{"formula": "orthorhombic Sr-Au-Al compound SrAuAl4", "sg": "Cmcm", "xc": "DFT-r2SCAN", "intraband plasma frequency [eV]": 4.77, "r.m.s. Fermi speed [×10⁵ m/s]": 8.04, "bulk resistivity × electron mean free path [×10⁻¹⁶ Ω m²]": 18.5, "lowest plasma frequency ωp [eV]": 3.43, "largest principal plasma frequency [eV]": 5.55, "resistivity–mean free path product along the best axis [×10⁻¹⁶ Ω m²]": 14.4}
{"formula": "A15 Ta3Ge", "sg": "Pm-3n", "xc": "DFT-r2SCAN", "intraband plasma frequency [eV]": 4.22, "r.m.s. Fermi speed [×10⁵ m/s]": 2.97, "bulk resistivity × electron mean free path [×10⁻¹⁶ Ω m²]": 9.58}
{"formula": "monoclinic Ag-Au-In-Bi compound AgAu7In2Bi2", "sg": "C2/m", "xc": "DFT-r2SCAN", "intraband plasma frequency [eV]": 5.36, "r.m.s. Fermi speed [×10⁵ m/s]": 7.84, "bulk resistivity × electron mean free path [×10⁻¹⁶ Ω m²]": 14.6, "lowest plasma frequency ωp [eV]": 4.00, "largest principal plasma frequency [eV]": 5.93, "resistivity–mean free path product along the best axis [×10⁻¹⁶ Ω m²]": 12.0}
{"formula": "orthorhombic zirconium ruthenium boride (Zr3RuB7)", "sg": "Cmcm", "xc": "DFT-r2SCAN", "intraband plasma frequency [eV]": 3.45, "r.m.s. Fermi speed [×10⁵ m/s]": 3.85, "bulk resistivity × electron mean free path [×10⁻¹⁶ Ω m²]": 17.1, "lowest plasma frequency ωp [eV]": 3.17, "largest principal plasma frequency [eV]": 3.63, "resistivity–mean free path product along the best axis [×10⁻¹⁶ Ω m²]": 15.4}
{"formula": "TiP", "sg": "P63/mmc", "xc": "DFT-r2SCAN", "intraband plasma frequency [eV]": 3.95, "r.m.s. Fermi speed [×10⁵ m/s]": 3.54, "bulk resistivity × electron mean free path [×10⁻¹⁶ Ω m²]": 11.7, "lowest plasma frequency ωp [eV]": 3.55, "largest principal plasma frequency [eV]": 4.66, "resistivity–mean free path product along the best axis [×10⁻¹⁶ Ω m²]": 8.46}
{"formula": "tetragonal iridium vanadium silicide (Ir2VSi)", "sg": "P4/mmm", "xc": "DFT-r2SCAN", "intraband plasma frequency [eV]": 4.66, "r.m.s. Fermi speed [×10⁵ m/s]": 5.54, "bulk resistivity × electron mean free path [×10⁻¹⁶ Ω m²]": 15.8, "lowest plasma frequency ωp [eV]": 4.60, "largest principal plasma frequency [eV]": 4.70, "resistivity–mean free path product along the best axis [×10⁻¹⁶ Ω m²]": 15.2}
{"formula": "tetragonal zirconium copper silicide (ZrCuSi2)", "sg": "P4/nmm", "xc": "DFT-r2SCAN", "intraband plasma frequency [eV]": 4.22, "r.m.s. Fermi speed [×10⁵ m/s]": 5.43, "bulk resistivity × electron mean free path [×10⁻¹⁶ Ω m²]": 15.9, "lowest plasma frequency ωp [eV]": 3.38, "largest principal plasma frequency [eV]": 4.58, "resistivity–mean free path product along the best axis [×10⁻¹⁶ Ω m²]": 13.7}
{"formula": "Zr5Mn4Ga", "sg": "Pmmm", "xc": "DFT-r2SCAN", "intraband plasma frequency [eV]": 1.98, "r.m.s. Fermi speed [×10⁵ m/s]": 2.02, "bulk resistivity × electron mean free path [×10⁻¹⁶ Ω m²]": 29.1, "lowest plasma frequency ωp [eV]": 1.59, "largest principal plasma frequency [eV]": 2.59, "resistivity–mean free path product along the best axis [×10⁻¹⁶ Ω m²]": 18.5}
{"formula": "monoclinic Ag-Au-Sn compound Ag4Au2Sn", "sg": "C2/m", "xc": "DFT-r2SCAN", "intraband plasma frequency [eV]": 5.90, "r.m.s. Fermi speed [×10⁵ m/s]": 10.5, "bulk resistivity × electron mean free path [×10⁻¹⁶ Ω m²]": 16.0, "lowest plasma frequency ωp [eV]": 4.97, "largest principal plasma frequency [eV]": 6.62, "resistivity–mean free path product along the best axis [×10⁻¹⁶ Ω m²]": 12.9}
{"formula": "tetragonal lanthanum palladium platinum germanide (La2Pd4PtGe3)", "sg": "P-4m2", "xc": "DFT-r2SCAN", "intraband plasma frequency [eV]": 4.58, "r.m.s. Fermi speed [×10⁵ m/s]": 5.32, "bulk resistivity × electron mean free path [×10⁻¹⁶ Ω m²]": 13.2, "lowest plasma frequency ωp [eV]": 2.84, "largest principal plasma frequency [eV]": 5.24, "resistivity–mean free path product along the best axis [×10⁻¹⁶ Ω m²]": 10.2}
{"formula": "orthorhombic Ti-Co-Sn compound Ti2Co2Sn", "sg": "Cmmm", "xc": "DFT-r2SCAN", "intraband plasma frequency [eV]": 3.20, "r.m.s. Fermi speed [×10⁵ m/s]": 3.12, "bulk resistivity × electron mean free path [×10⁻¹⁶ Ω m²]": 16.7, "lowest plasma frequency ωp [eV]": 1.84, "largest principal plasma frequency [eV]": 3.97, "resistivity–mean free path product along the best axis [×10⁻¹⁶ Ω m²]": 11.5}
{"formula": "Hf2Ti", "sg": "Pnma", "xc": "DFT-r2SCAN", "intraband plasma frequency [eV]": 2.02, "r.m.s. Fermi speed [×10⁵ m/s]": 1.88, "bulk resistivity × electron mean free path [×10⁻¹⁶ Ω m²]": 24.6, "lowest plasma frequency ωp [eV]": 1.95, "largest principal plasma frequency [eV]": 2.08, "resistivity–mean free path product along the best axis [×10⁻¹⁶ Ω m²]": 22.4}
{"formula": "monoclinic hafnium platinum arsenide (Hf2PtAs)", "sg": "P2_1/m", "xc": "DFT-r2SCAN", "intraband plasma frequency [eV]": 3.26, "r.m.s. Fermi speed [×10⁵ m/s]": 4.50, "bulk resistivity × electron mean free path [×10⁻¹⁶ Ω m²]": 22.5, "lowest plasma frequency ωp [eV]": 2.34, "largest principal plasma frequency [eV]": 4.32, "resistivity–mean free path product along the best axis [×10⁻¹⁶ Ω m²]": 13.4}
{"formula": "monoclinic Sc4Mo2C3S3", "sg": "C2/c", "xc": "DFT-r2SCAN", "intraband plasma frequency [eV]": 1.01, "r.m.s. Fermi speed [×10⁵ m/s]": 2.58, "bulk resistivity × electron mean free path [×10⁻¹⁶ Ω m²]": 131, "lowest plasma frequency ωp [eV]": 0.55, "largest principal plasma frequency [eV]": 1.39, "resistivity–mean free path product along the best axis [×10⁻¹⁶ Ω m²]": 74.6}
{"formula": "orthorhombic La-Au-Ga compound La2AuGa3", "sg": "Pmm2", "xc": "DFT-r2SCAN", "intraband plasma frequency [eV]": 3.05, "r.m.s. Fermi speed [×10⁵ m/s]": 3.66, "bulk resistivity × electron mean free path [×10⁻¹⁶ Ω m²]": 21.0, "lowest plasma frequency ωp [eV]": 2.77, "largest principal plasma frequency [eV]": 3.25, "resistivity–mean free path product along the best axis [×10⁻¹⁶ Ω m²]": 16.6}
{"formula": "tetragonal Ti-In compound TiIn", "sg": "P4/mmm", "xc": "DFT-r2SCAN", "intraband plasma frequency [eV]": 2.55, "r.m.s. Fermi speed [×10⁵ m/s]": 3.62, "bulk resistivity × electron mean free path [×10⁻¹⁶ Ω m²]": 31.4, "lowest plasma frequency ωp [eV]": 2.54, "largest principal plasma frequency [eV]": 2.57, "resistivity–mean free path product along the best axis [×10⁻¹⁶ Ω m²]": 29.0}
{"formula": "orthorhombic Ba-Mg-Ga compound BaMg4Ga", "sg": "Pmma", "xc": "DFT-r2SCAN", "intraband plasma frequency [eV]": 2.87, "r.m.s. Fermi speed [×10⁵ m/s]": 4.78, "bulk resistivity × electron mean free path [×10⁻¹⁶ Ω m²]": 31.7, "lowest plasma frequency ωp [eV]": 2.18, "largest principal plasma frequency [eV]": 3.19, "resistivity–mean free path product along the best axis [×10⁻¹⁶ Ω m²]": 24.8}
{"formula": "orthorhombic neodymium nickel phosphide (Nd2Ni7P4)", "sg": "Pmn2_1", "xc": "DFT-r2SCAN", "intraband plasma frequency [eV]": 1.97, "r.m.s. Fermi speed [×10⁵ m/s]": 1.84, "bulk resistivity × electron mean free path [×10⁻¹⁶ Ω m²]": 25.6, "lowest plasma frequency ωp [eV]": 1.61, "largest principal plasma frequency [eV]": 2.24, "resistivity–mean free path product along the best axis [×10⁻¹⁶ Ω m²]": 20.1}
{"formula": "monoclinic lanthanum ruthenium germanide (La3RuGe)", "sg": "Pm", "xc": "DFT-r2SCAN", "intraband plasma frequency [eV]": 1.43, "r.m.s. Fermi speed [×10⁵ m/s]": 1.90, "bulk resistivity × electron mean free path [×10⁻¹⁶ Ω m²]": 50.1, "lowest plasma frequency ωp [eV]": 1.39, "largest principal plasma frequency [eV]": 1.48, "resistivity–mean free path product along the best axis [×10⁻¹⁶ Ω m²]": 48.6}
{"formula": "triclinic rhodium vanadium sulfide (RhV4S8)", "sg": "P-1", "xc": "DFT-r2SCAN", "intraband plasma frequency [eV]": 0.51, "r.m.s. Fermi speed [×10⁵ m/s]": 1.26, "bulk resistivity × electron mean free path [×10⁻¹⁶ Ω m²]": 260, "lowest plasma frequency ωp [eV]": 0.35, "largest principal plasma frequency [eV]": 0.69, "resistivity–mean free path product along the best axis [×10⁻¹⁶ Ω m²]": 168}
{"formula": "Hf3NbC4", "sg": "R-3m", "xc": "DFT-r2SCAN", "intraband plasma frequency [eV]": 4.24, "r.m.s. Fermi speed [×10⁵ m/s]": 6.00, "bulk resistivity × electron mean free path [×10⁻¹⁶ Ω m²]": 17.0, "lowest plasma frequency ωp [eV]": 3.89, "largest principal plasma frequency [eV]": 4.40, "resistivity–mean free path product along the best axis [×10⁻¹⁶ Ω m²]": 15.8}
{"formula": "orthorhombic magnesium zinc silicide (MgZnSi)", "sg": "Pnma", "xc": "DFT-r2SCAN", "intraband plasma frequency [eV]": 3.20, "r.m.s. Fermi speed [×10⁵ m/s]": 5.49, "bulk resistivity × electron mean free path [×10⁻¹⁶ Ω m²]": 28.6, "lowest plasma frequency ωp [eV]": 2.92, "largest principal plasma frequency [eV]": 3.57, "resistivity–mean free path product along the best axis [×10⁻¹⁶ Ω m²]": 24.7}
{"formula": "orthorhombic lanthanum palladium zinc germanide (La3Pd2Zn2Ge4)", "sg": "Immm", "xc": "DFT-r2SCAN", "intraband plasma frequency [eV]": 2.62, "r.m.s. Fermi speed [×10⁵ m/s]": 3.61, "bulk resistivity × electron mean free path [×10⁻¹⁶ Ω m²]": 29.3, "lowest plasma frequency ωp [eV]": 1.71, "largest principal plasma frequency [eV]": 2.99, "resistivity–mean free path product along the best axis [×10⁻¹⁶ Ω m²]": 19.3}
{"formula": "orthorhombic titanium iron silicide (TiFe6Si5)", "sg": "Immm", "xc": "DFT-r2SCAN", "intraband plasma frequency [eV]": 0.63, "r.m.s. Fermi speed [×10⁵ m/s]": 2.30, "bulk resistivity × electron mean free path [×10⁻¹⁶ Ω m²]": 425, "lowest plasma frequency ωp [eV]": 0.34, "largest principal plasma frequency [eV]": 0.74, "resistivity–mean free path product along the best axis [×10⁻¹⁶ Ω m²]": 336}